DFT results

[DFT (r2SCAN)] CaGe in Cmcm, no. 63: V/N = 25 Å3/atom